Simulation summary

compound, space group, case, method, remark, defect formation energy [eV]
ScInGaN3, P3m1, "neutral V_Ga (site 1 of 2), 36-atom cell, chemical potentials of the pure elements", HSE06, doubtful: it includes the strain energy of another functional's geometry, 7.1